First-principles data

rev-vdW-DF2 predicts that CH2CC adsorbed on Al-terminated NiAl(100) has a shortest adsorbate-to-substrate C–Al bond distance of 1.95 Å, a shortest adsorbate-to-substrate C–Ni bond distance of 2.34 Å, a C-C bond length of the adsorbed species of 1.42 Å and a longest C–H bond in the adsorbed species of 1.10 Å.

rev-vdW-DF2 predicts that CH3CH(CH2)CH3 adsorbate on Al/Cu-terminated θ-phase CuAl2(101) has a shortest adsorbate-to-substrate C–Al bond distance of 2.01 Å and a r_max(C–C), adsorbate-internal bonds of 1.54 Å.